{"compound": "Ca₃ZnO₄", "space_group": "No. 31", "method": "r²SCAN", "mean atoms-in-molecules (AIM) basin volume for Ca [Å³]": 12.7, "mean atoms-in-molecules (AIM) basin volume for Zn [Å³]": 11.6, "mean atoms-in-molecules (AIM) basin volume for O [Å³]": 17.7}
{"compound": "LaZnSn", "space_group": "No. 194", "method": "r²SCAN", "mean atoms-in-molecules (AIM) basin volume for La [Å³]": 25.1, "mean atoms-in-molecules (AIM) basin volume for Zn [Å³]": 21.4, "mean atoms-in-molecules (AIM) basin volume for Sn [Å³]": 32.6}
{"compound": "Au₁₄SnAs", "space_group": "No. 38", "method": "r²SCAN", "mean atoms-in-molecules (AIM) basin volume for Au [Å³]": 18.1, "mean atoms-in-molecules (AIM) basin volume for Sn [Å³]": 16.8, "mean atoms-in-molecules (AIM) basin volume for As [Å³]": 17.3}
{"compound": "Sc4CoRu2In", "space_group": "R-3m", "method": "r²SCAN", "mean atoms-in-molecules (AIM) basin volume for Sc [Å³]": 10.8, "mean atoms-in-molecules (AIM) basin volume for Co [Å³]": 19.5, "mean atoms-in-molecules (AIM) basin volume for Ru [Å³]": 26.5, "mean atoms-in-molecules (AIM) basin volume for In [Å³]": 24.5}
{"compound": "BaVOF₄", "space_group": "No. 29", "method": "r2SCAN+U", "mean atoms-in-molecules (AIM) basin volume for Ba [Å³]": 23.2, "mean atoms-in-molecules (AIM) basin volume for V [Å³]": 6.7, "mean atoms-in-molecules (AIM) basin volume for O [Å³]": 13.2, "mean atoms-in-molecules (AIM) basin volume for F [Å³]": 13.4}
{"compound": "C₁₂H₁₈F₁₂FeN₆Sb₂", "space_group": "No. 148", "method": "r2SCAN+rVV10", "mean atoms-in-molecules (AIM) basin volume for Fe [Å³]": 7.5, "mean atoms-in-molecules (AIM) basin volume for Sb [Å³]": 8.2, "mean atoms-in-molecules (AIM) basin volume for C [Å³]": 10.2, "mean atoms-in-molecules (AIM) basin volume for N [Å³]": 18.5, "mean atoms-in-molecules (AIM) basin volume for H [Å³]": 5.5, "mean atoms-in-molecules (AIM) basin volume for F [Å³]": 17.0}
{"compound": "Y₃Pt₂Si₂", "space_group": "No. 63", "method": "r²SCAN", "mean atoms-in-molecules (AIM) basin volume for Y [Å³]": 15.8, "mean atoms-in-molecules (AIM) basin volume for Pt [Å³]": 28.8, "mean atoms-in-molecules (AIM) basin volume for Si [Å³]": 19.2}
{"compound": "Sc₂CuAgSn₂", "space_group": "No. 156", "method": "r²SCAN", "mean atoms-in-molecules (AIM) basin volume for Sc [Å³]": 12.4, "mean atoms-in-molecules (AIM) basin volume for Cu [Å³]": 18.2, "mean atoms-in-molecules (AIM) basin volume for Ag [Å³]": 23.0, "mean atoms-in-molecules (AIM) basin volume for Sn [Å³]": 28.0}
{"compound": "Zr5Fe4Co", "space_group": "P4/mmm", "method": "r²SCAN", "mean atoms-in-molecules (AIM) basin volume for Zr [Å³]": 14.4, "mean atoms-in-molecules (AIM) basin volume for Fe [Å³]": 17.9, "mean atoms-in-molecules (AIM) basin volume for Co [Å³]": 18.2}
{"compound": "NaFeF₆", "space_group": "No. 102", "method": "r2SCAN+U", "mean atoms-in-molecules (AIM) basin volume for Na [Å³]": 8.5, "mean atoms-in-molecules (AIM) basin volume for Fe [Å³]": 5.6, "mean atoms-in-molecules (AIM) basin volume for F [Å³]": 16.3}
{"compound": "C12H17NO7", "space_group": "C2", "method": "r2SCAN+rVV10", "mean atoms-in-molecules (AIM) basin volume for C [Å³]": 6.7, "mean atoms-in-molecules (AIM) basin volume for H [Å³]": 6.1, "mean atoms-in-molecules (AIM) basin volume for O [Å³]": 15.0, "mean atoms-in-molecules (AIM) basin volume for N [Å³]": 14.5}
{"compound": "AgCuPtF₆", "space_group": "No. 102", "method": "r2SCAN+U", "mean atoms-in-molecules (AIM) basin volume for Ag [Å³]": 18.6, "mean atoms-in-molecules (AIM) basin volume for Cu [Å³]": 12.5, "mean atoms-in-molecules (AIM) basin volume for Pt [Å³]": 13.0, "mean atoms-in-molecules (AIM) basin volume for F [Å³]": 13.8}
{"compound": "Rb₂PbSnBi₂", "space_group": "No. 156", "method": "r2SCAN+rVV10", "mean atoms-in-molecules (AIM) basin volume for Rb [Å³]": 31.8, "mean atoms-in-molecules (AIM) basin volume for Pb [Å³]": 43.4, "mean atoms-in-molecules (AIM) basin volume for Sn [Å³]": 42.8, "mean atoms-in-molecules (AIM) basin volume for Bi [Å³]": 47.4}
{"compound": "Ti₂AsTe₆", "space_group": "No. 12", "method": "r2SCAN+rVV10", "mean atoms-in-molecules (AIM) basin volume for Ti [Å³]": 10.9, "mean atoms-in-molecules (AIM) basin volume for As [Å³]": 19.4, "mean atoms-in-molecules (AIM) basin volume for Te [Å³]": 36.2}
{"compound": "PbCeI₆", "space_group": "No. 15", "method": "r2SCAN+rVV10", "mean atoms-in-molecules (AIM) basin volume for Pb [Å³]": 26.3, "mean atoms-in-molecules (AIM) basin volume for Ce [Å³]": 20.4, "mean atoms-in-molecules (AIM) basin volume for I [Å³]": 50.8}
{"compound": "La3Cu2Al3", "space_group": "Cmcm", "method": "r²SCAN", "mean atoms-in-molecules (AIM) basin volume for La [Å³]": 25.0, "mean atoms-in-molecules (AIM) basin volume for Cu [Å³]": 22.7, "mean atoms-in-molecules (AIM) basin volume for Al [Å³]": 21.3}